MnZn3S4 (P3m1) / r2SCAN+rVV10 / d33,max: 2.7 pC/N / largest e33 over all crystal orientations: 0.21 C m⁻² / max. clamped-film piezoelectric constant e31,f: 0.24 C m⁻² / hydrostatic piezoelectric charge coefficient: 0.6 pC/N / minimum principal piezoelectric strain coefficient for a field along the polar axis: -1.7 pC/N / maximum shear-mode piezoelectric charge coefficient: 5.9 pC/N
V2Ni2SrO8 (I41cd) / r2SCAN+U / d33,max: 5.4 pC/N / largest e33 over all crystal orientations: 0.76 C m⁻² / max. clamped-film piezoelectric constant e31,f: 0.07 C m⁻² / hydrostatic piezoelectric charge coefficient: 4.6 pC/N / minimum principal piezoelectric strain coefficient for a field along the polar axis: -0.39 pC/N / maximum shear-mode piezoelectric charge coefficient: 4.4 pC/N
wurtz-stannite MnCu2SiS4 / DFT-r2SCAN / d33,max: 3.4 pC/N / largest e33 over all crystal orientations: 0.31 C m⁻² / max. clamped-film piezoelectric constant e31,f: 0.29 C m⁻² / hydrostatic piezoelectric charge coefficient: 0.3 pC/N / minimum principal piezoelectric strain coefficient for a field along the polar axis: -2.11 pC/N / maximum shear-mode piezoelectric charge coefficient: 4.7 pC/N
AlCo2Ba2F11 (P32) / r2SCAN+U / d33,max: 21.8 pC/N / largest e33 over all crystal orientations: 0.68 C m⁻² / max. clamped-film piezoelectric constant e31,f: 0.71 C m⁻² / hydrostatic piezoelectric charge coefficient: 7.0 pC/N / minimum principal piezoelectric strain coefficient for a field along the polar axis: -7.4 pC/N / maximum shear-mode piezoelectric charge coefficient: 25.9 pC/N
MnCa4Te5 (I-4) / r2SCAN+rVV10 / d33,max: 18.94 pC/N / largest e33 over all crystal orientations: 0.26 C m⁻² / max. clamped-film piezoelectric constant e31,f: 0.31 C m⁻² / hydrostatic piezoelectric charge coefficient: 0.0 pC/N / maximum shear-mode piezoelectric charge coefficient: 35.5 pC/N
rhombohedral BiFeO3 (R3c) / r2SCAN+U+rVV10 / d33,max: 65.07 pC/N / largest e33 over all crystal orientations: 4.77 C m⁻² / max. clamped-film piezoelectric constant e31,f: 5.12 C m⁻² / hydrostatic piezoelectric charge coefficient: 23.5 pC/N / minimum principal piezoelectric strain coefficient for a field along the polar axis: 4.3 pC/N / maximum shear-mode piezoelectric charge coefficient: 124.4 pC/N
Cr4MnMgO8 (F-43m) / r2SCAN+U / d33,max: 0.2 pC/N / largest e33 over all crystal orientations: 0.03 C m⁻² / max. clamped-film piezoelectric constant e31,f: 0.03 C m⁻² / hydrostatic piezoelectric charge coefficient: 0.0 pC/N / maximum shear-mode piezoelectric charge coefficient: 0.289 pC/N
MnLi2SiS4 (I-4) / DFT-r2SCAN / d33,max: 4.3 pC/N / largest e33 over all crystal orientations: 0.21 C m⁻² / max. clamped-film piezoelectric constant e31,f: 0.23 C m⁻² / hydrostatic piezoelectric charge coefficient: 0.0 pC/N / maximum shear-mode piezoelectric charge coefficient: 11.1 pC/N